First-principles data

At the TM level, Pd$_{2}$Te$_{3}$ (space group P$\bar{3}$m1) shows a D(E) averaged from about 0.4 eV below to about 0.4 eV above E$_{F}$ of 0.524 states/eV per atom. According to DFT-PBEsol, Mn substituting for Cr in CrPt2Ni (space group P4/mmm) (1 in 8) has a D(E) averaged from about 0.4 eV below to about 0.4 eV above E$_{F}$ of 1.151 states/eV per atom, a DOS spin polarization near E$_{F}$ of 57.77 %, a total spin magnetic moment of the cell of 19.96 Bohr magnetons and a largest local spin magnetic moment μ$_{spin}$ of 3.612 Bohr magnetons.